DFT results

formula  space group  system  expt.  method  remark  result
interstitial Co inside the layer in free-standing monolayer 1T-SnS2  -  -  -  rev-vdW-DF2  the same atoms are lower as another defect; such values missed their lab check  acceptor level (0/-) above Ev 1.46 eV; acceptor level (0/-) below Ec 0.02 eV; vacuum-referenced (0/-1) charge transition level -5.48 eV
YAG (Y3Al5O12)  Ia-3d  Ti on Al's site, on the 16a site with 6 O neighbours at a mean 1.92 Å  -  DD-RSH-CAM  less sure for a partly filled d or f shell; the carriers may be the host's own; a charge may not be stable; the host's gap may be too wide; this method missed its lab check  acceptor level (0/-) above Ev 7.33 eV; acceptor level (0/-) below Ec 0.76 eV
extra F atom on the S side of free-standing Janus monolayer MoSSe in the 2H phase  -  -  -  DFT-HSE06  such values missed their lab check  donor level (+/0) above Ev 1.05 eV; donor level (+/0) below Ec 1.05 eV; vacuum-referenced (+1/0) charge transition level -5.01 eV; acceptor level (0/-) above Ev 1.58 eV; acceptor level (0/-) below Ec 0.52 eV; vacuum-referenced (0/-1) charge transition level -4.49 eV
cubic O3SrTi  Pm-3m  tantalum interstitial defect (Ta_i)  -  r2SCAN with HSE06 band edges + a polaron self-interaction correction  a lower state may be missing; spin-orbit coupling matters here, and is left out; less sure for a partly filled d or f shell; an unsure finite-size correction; the host's gap is unsure  transition level (5+/4+) above Ev 3.16 eV; transition level (5+/4+) below Ec 0.17 eV
zinc blende AsGa  -  substitutional magnesium impurity at the gallium site (MgGa)  AsGa (F-43m): defect level above the valence band 0.028 eV (for Mg, shallow acceptor), defect level above the valence band 0.03 eV (for Mg, simple acceptor)  DD-RSH-CAM + a hydrogenic model with r2SCAN's band mass  spin-orbit coupling matters here, and is left out; this method missed its lab check  acceptor level (0/-) above Ev 0.03 eV; acceptor level (0/-) below Ec 1.54 eV
4H-SiC  P63mc  Er on Si's site, on the 2a site with 4 C neighbours at a mean 1.88 Å  SiC (4H, P63mc): defect level above the valence band 0.75 eV (for Er, donor, DLTS)  r2SCAN with HSE06 band edges  the host's gap may be too narrow; this method missed its lab check; 4f levels left out  donor level (+/0) above Ev 0.48 eV; donor level (+/0) below Ec 2.65 eV; acceptor level (0/-) above Ev 0.91 eV; acceptor level (0/-) below Ec 2.22 eV
ordered Ge0.25Si0.75  P-4m2  chromium interstitial defect (Cr_i), ordered alloy  -  DD-RSH-CAM  a lower state may be missing; a less sure level; may be too deep; less sure for a partly filled d or f shell; this method missed its lab check  donor level (+/0) above Ev 0.85 eV; donor level (+/0) below Ec 0.04 eV
ordered Hf0.5Zr0.5O2  Pc  vacancy–aluminum defect pair (VO–AlZr), ordered alloy, ground-state structure in each charge state  -  DFT-HSE06  its two charges lie on unlike sites or axes; not checked against measurements  donor level (+/0) above Ev 4.09 eV; pressure dependence of the (+1/0) level above EV, d(ET − EV)/dP -43 meV/GPa; ∂(E_CBM − ε(+1/0))/∂P 54 meV/GPa
wurtzite AlN  -  platinum interstitial defect (Pt_i)  -  G0W0 from r2SCAN + r2SCAN relaxation energies  a lower state may be missing; not converged with the cell's size; spin-orbit coupling matters here, and is left out; less sure for a partly filled d or f shell; the host's gap may be too narrow; not checked against measurements  transition level (0/2-) above Ev 5.56 eV
N_O in amorphous In-Ga-Zn-O (In:Ga:Zn = 10:1:1)  -  threefold O site in the pristine host, with Ga at 1.87 Å and In at 2.19 and 2.31 Å  -  DFT-HSE06  a learned potential made the glass; not checked against measurements, and a related check on crystals missed; one site in one model  transition level (+/-) above Ev 1.70 eV
2H-MoS2  P63/mmc  Gd on Mo's site  -  DD-RSH-CAM  a charge may not be stable; this method missed its lab check; 4f levels left out  triple acceptor level (2-/3-) above Ev 1.43 eV; triple acceptor level (2-/3-) below Ec 0.04 eV
N on Sb's site in free-standing monolayer antimonene (buckled honeycomb)  -  -  -  dielectric-dependent range-separated hybrid r2SCAN  such values missed their lab check  donor level (+/0) above Ev -0.11 eV; donor level (+/0) below Ec 2.64 eV; vacuum-referenced (+1/0) charge transition level -5.74 eV
an extra Ca atom in amorphous Si3N4  -  mean over cells' lowest sites  -  DD-PBE0 on r2SCAN geometries  not checked against measurements; a learned potential made the glass; the guest binds to a flaw of the glass in some cells; a charge between them is left out, as it didn't stay on the guest  transition level (2+/0) above Ev 2.35 eV
rutile O2Sn  -  platinum interstitial defect (Pt_i)  -  G0W0 from r2SCAN + r2SCAN relaxation energies  a lower state may be missing; spin-orbit coupling matters here, and is left out; less sure for a partly filled d or f shell; an unsure finite-size correction; a charge may not be stable; the host's gap may be too narrow; not converged with the cell's size; not checked against measurements  triple donor level (3+/2+) above Ev 1.67 eV
zinc-blende GaP  F-43m  Co on Ga's site  -  r2SCAN with HSE06 band edges  less sure for a partly filled d or f shell; a charge may not be stable; this method missed its lab check  transition level (2+/0) above Ev 0.04 eV; transition level (2+/0) below Ec 2.22 eV
rhombohedral FOY  R-3m  substitutional arsenic impurity at the fluorine site (AsF)  -  r2SCAN with HSE06 band edges  an unsure finite-size correction; the host's gap may be too narrow  transition level (4+/2+) above Ev 2.69 eV; transition level (4+/2+) below Ec 3.95 eV